| Crystal | Space group | Case | Theory | Remark | Result |
|---|---|---|---|---|---|
| amorphous Ga-Zn-O with Ga:Zn = 1:1 | - | O atom (neighbours Ga at 1.83 Å (which has 4 O), Ga at 1.92 Å (5 O), Zn at 1.93 Å (5 O)), defect-free quenched configuration #1 | HSE06 ΔSCF on r²SCAN geometries | not checked against measurements; a learned potential made the glass | core-level O 1s binding-energy shift (relative to its element's mean in the defect-free film) -0.27 eV |
| clean Si(111)-2×2 with adatoms | - | band of the symmetric Si-H stretch of SiH3 bonded to Si (2 modes per cell) at the reacting site after the step Si2H6(g) → SiH3* + SiH3* (at an adatom and the nearest rest atom (bare Si and bare Si)), computational cell 1.5 nm² in area | PBEsol | not checked against measurements; the product may have lower forms; rough, from few k-points | infrared intensity (per cell, summed over both in-plane directions) 6.6 km/mol |
| ZrIrSn | P-62c | r2SCAN structure | r²SCAN + spin-orbit coupling + Boltzmann transport with a constant relaxation time | the same calculation in r2SCAN missed its lab check on Hall coefficients for a constant mean free path; so anisotropic that a polycrystal's value can lie far from the mean | ordinary weak-field Hall coefficient at 295 K (negative if electron-like) (field along a) -2.01 ×10⁻¹⁰ m³/C; ordinary weak-field Hall coefficient at 295 K (negative if electron-like) (field along c) 1.50 ×10⁻¹⁰ m³/C; ordinary weak-field Hall coefficient at 295 K (negative if electron-like) (averaged over directions) -0.840 ×10⁻¹⁰ m³/C |
| amorphous InGaZnO4 of low density (4.75 g/cm³) | - | Ga atom (bonded to 4 O; 2.76 Å from the defect) at an O vacancy holding two H (charge +2; as one H on metal and a hydroxyl; the missing O was bonded to 1 Ga and 2 Zn; nearest metals Ga at 1.8 Å, Zn at 2.5 Å, Zn at 2.8 Å, In at 3.1 Å and Ga at 3.7 Å) | r2SCAN | such values missed their lab check; a learned potential made the glass | quadrupole coupling C_Q of ⁷¹Ga 14.6 MHz; field-gradient asymmetry η 0.74 |
| amorphous Ga-Zn-O with Ga:Zn = 1:5 | - | O atom (bonded to 1 Ga and 3 Zn; 2.85 Å from the defect) at interstitial H (charge -1; as a hydroxyl; nearest metals Zn at 2.2 Å, Ga at 2.3 Å, Zn at 2.5 Å, Zn at 2.6 Å and Zn at 2.7 Å) | LAK on r²SCAN geometries | such values missed their lab check; a learned potential made the glass; metals trap two of the electrons, and in HSE06 such forms are almost never as stable as charge +1; includes a lasting rearrangement of the glass; the sign means little, as η is near 1 | quadrupole coupling C_Q of ¹⁷O 2.68 MHz |
| In-Ga-Zn oxide (amorphous, 3:2:1 metal atomic ratio) | - | In atom (neighbours O at 2.11, 2.14, 2.19, 2.20, 2.21 and 2.38 Å; nearest metal Zn at 2.97 Å; 5.03 Å from the defect) at an O vacancy (charge +1; the missing O was bonded to 2 In and 2 Ga; nearest metals In at 2.1 Å, Ga at 2.3 Å, In at 2.3 Å, Ga at 2.4 Å and In at 3.0 Å) | LAK on r²SCAN geometries | not checked against measurements; a learned potential made the glass; it may ionize in a larger cell; the isotropic part lacks core polarization; this form is never the stable one in HSE06 | isotropic ¹¹⁵In hyperfine coupling 177 MHz; principal ¹¹⁵In hyperfine value (smallest in size) 176 MHz; principal ¹¹⁵In hyperfine value (middle in size) 176 MHz; principal ¹¹⁵In hyperfine value (largest in size) 179 MHz |
| α-cristobalite SiO2(101) with 4.9 single silanols per nm² | - | reaction O-WF5* + H2O + H2O → O-WF4(OH)* + HF + H2O (co-reactant's ligand exchange; following O-H* + WF6 → O-WF5* + HF; the grafted W is bonded to one O of the surface), 1.63 nm² cell | ωB97M-V//r²SCAN+rVV10 | not checked against measurements | co-adsorption energy of both molecules before reaction (negative if bound) -1.29 eV; reaction energy (from the separated reactants to the separated products) 0.07 eV; reaction energy (from the separated reactants to the separated products, at the best site found) -0.05 eV; reaction energy (from the separated reactants to the adsorbed products, before desorption) -1.20 eV; desorption energy of both gaseous products 1.27 eV |
| gaseous CF2CHCF2 | - | - | ωB97M-V//ωB97X-D3(BJ) | not checked against measurements | adiabatic ionization energy 7.36 eV |
| gas-phase dissociative electron attachment e⁻ + Pd(allyl)H → Pd(allyl)⁻ (rearranged) + H | - | - | ωB97M-V//ωB97X-D3(BJ) | not checked against measurements | thermochemical threshold energy at 0 K 1.88 eV |
| dissociation of adsorbed CH3NCCH2 into CH3NCCH* and H* on Al-terminated RuAl(100) | - | - | harmonic transition-state theory on r²SCAN+rVV10//rev-vdW-DF2 | the same calculation in rev-vdW-DF2 missed its lab check on barriers | log10 of the forward rate constant in s⁻¹ (200 °C) 0.3; log10 of the forward rate constant in s⁻¹ (300 °C) 2.6; log10 of the forward rate constant in s⁻¹ (400 °C) 4.2; log10 of the backward rate constant in s⁻¹ (300 °C, per site at unit coverages) 7.3; log10 of the reaction probability per collision from the gas (300 °C) 0.0 |
| clean Ru(0001) surface | - | reaction [C2H3O2]* + Ti(NMe2)4 → NMe2* + [C2H3O2]Ti(NMe2)3* (Ti(NMe2)4 = tetrakis(dimethylamido)titanium) at a full inhibitor layer of acetic acid (bound by AcOH → C2H3O2* + ½ H2; 7.6 per nm²), less one molecule per cell,, 1.57 nm² of surface per supercell | r²SCAN+rVV10 | not checked against measurements | transition-state energy (relative to the separated reactants) 1.44 eV; activation barrier (from the adsorbed state) 2.03 eV |
| Si40C44H60 model of a-SiC:H at 42 at% H | - | one Ne atom, at the bottleneck found in one amorphous cell, encircled by 12 Si and 12 C atoms, centered 1.52 Å from the closest unperturbed network atom, Ne and H making the closest contact at 1.95 Å | PBE0-D3(BJ) on r²SCAN+rVV10 geometries | not checked against measurements; the glass is a bond-switching model | barrier to permeation (highest point of the easiest path through the glass, relative to the free gas) 1.04 eV; barrier to diffusion (highest point of the easiest path through the glass, relative to the lowest site) 0.97 eV |
| B1 MgO with 2 substitutional Be on the Mg sublattice per 16-formula-unit supercell | - | single SQS, (001) film under -2% biaxial strain, space group P1 | r²SCAN+rVV10 | not checked against measurements | strain energy relative to the stress-free cell 14.0 meV per formula unit; mean in-plane stress (positive if tensile) -6.5 GPa |
| electron-impact cracking of RuI(CO)3 gas to RuI(CO)2⁺ + CO + 2e⁻ | - | - | ωB97M-V//ωB97X-D3(BJ) | not checked against measurements | thermochemical threshold energy at 0 K 9.64 eV |
| amorphous MoO3 with 4.1 OH per nm² (a model of molybdenum's native oxide), carrying the product of O-H* + MoO2Cl2 → O-MoO2Cl* + HCl | - | reaction MoO2Cl* + H2 → (MoO2Cl·H2)* (with its H-H bond parted), 1.46 nm² cell, gas at 10 Pa | transition-state theory on rev-vdW-DF2//r²SCAN+rVV10 | not checked against measurements; a structure isn't fully relaxed; one patch of a glass that a learned potential made; the path was followed in a higher electronic state; the precursor's own reaction is doubtful; with estimated vibrations | log10 of the rate constant of the reaction from the adsorbed state in s⁻¹ (250 °C) -6.1 |
| free pair of neutral manganese and arsenic atoms | - | lowest electronic state found, interaction energy divided by the bare nuclear Coulomb repulsion | scalar-relativistic r²SCAN | not checked against measurements | screening function (1.2 Å apart) 0.00412; screening function (1.3 Å apart) 0.00282; screening function (1.4 Å apart) 0.00186; screening function (1.5 Å apart) 0.00116; screening function (1.6 Å apart) 0.000665; screening function (1.8 Å apart) 5.98e-05 |